[DFT-r2SCAN] beta-gallium sesquioxide (C2/m), Ni_{Ga} defect, minimum-energy configuration at every charge state (remark: the supercell may bias an open shell's anisotropy; not checked against measurements): lowest principal value of the elastic dipole (positive if it expands the crystal) (charge -1, Fermi level at the valence band top) = 2.3 eV, middle principal value of the elastic dipole (positive if it expands the crystal) (charge -1, Fermi level at the valence band top) = 2.8 eV, highest principal value of the elastic dipole (positive if it expands the crystal) (charge -1, Fermi level at the valence band top) = 2.9 eV
[DFT-HSE06] 4H-carborundum, Zrᵢ defect, lowest-energy state along the hop path (remark: the supercell may bias an open shell's anisotropy; not checked against measurements): lowest principal value of the elastic dipole (positive if it expands the crystal) (charge 0) = 25.9 eV, middle principal value of the elastic dipole (positive if it expands the crystal) (charge 0) = 29.1 eV, highest principal value of the elastic dipole (positive if it expands the crystal) (charge 0) = 42.3 eV
[DFT-HSE06] β-trisilicon tetranitride, Cd_{Si} defect, minimum-energy configuration at every charge state (remark: the spin is unsure; the supercell may bias an open shell's anisotropy; not checked against measurements): lowest principal value of the elastic dipole (positive if it expands the crystal) (charge 0) = 17.6 eV, middle principal value of the elastic dipole (positive if it expands the crystal) (charge 0) = 26.1 eV, highest principal value of the elastic dipole (positive if it expands the crystal) (charge 0) = 31.6 eV
[RPBE] rock-salt titanium(III) nitride (Fm3̄m), V_{Ti}–Pt_{Ti} pair, lowest-energy state along the hop path (remark: not checked against measurements): lowest principal value of the elastic dipole (positive if it expands the crystal) = 7.7 eV, middle principal value of the elastic dipole (positive if it expands the crystal) = 9.7 eV, highest principal value of the elastic dipole (positive if it expands the crystal) = 12.1 eV
[DFT-HSE06] diamond cubic elemental silicon (Fd3̄m), V_{Si}–Te_{Si} pair, lowest-energy state along the hop path (remark: the same calculation in r2SCAN missed its lab check): lowest principal value of the elastic dipole (positive if it expands the crystal) (charge 0) = -4.6 eV, middle principal value of the elastic dipole (positive if it expands the crystal) (charge 0) = -4.6 eV, highest principal value of the elastic dipole (positive if it expands the crystal) (charge 0) = 1.7 eV
[DFT-r2SCAN] monoclinic hafnium(IV) oxide (P2₁/c), Cᵢ defect, minimum-energy configuration at every charge state (remark: the supercell may bias an open shell's anisotropy; not checked against measurements): lowest principal value of the elastic dipole (positive if it expands the crystal) (charge +1, Fermi level at the valence band top) = 1.3 eV, middle principal value of the elastic dipole (positive if it expands the crystal) (charge +1, Fermi level at the valence band top) = 6.3 eV, highest principal value of the elastic dipole (positive if it expands the crystal) (charge +1, Fermi level at the valence band top) = 11.2 eV
[DFT-PBEsol] theta-copper dialuminide (I4/mcm), Ti_{Al} defect (remark: not checked against measurements): lowest principal value of the elastic dipole (positive if it expands the crystal) = -2.0 eV, middle principal value of the elastic dipole (positive if it expands the crystal) = -0.1 eV, highest principal value of the elastic dipole (positive if it expands the crystal) = 0.6 eV
[DFT-HSE06] α-quartz SiO2 (P3221), interstitial He, in the lowest form on its migration path (remark: not checked against measurements): lowest principal value of the elastic dipole (positive if it expands the crystal) (charge 0) = 0.3 eV, middle principal value of the elastic dipole (positive if it expands the crystal) (charge 0) = 1.7 eV, highest principal value of the elastic dipole (positive if it expands the crystal) (charge 0) = 3.4 eV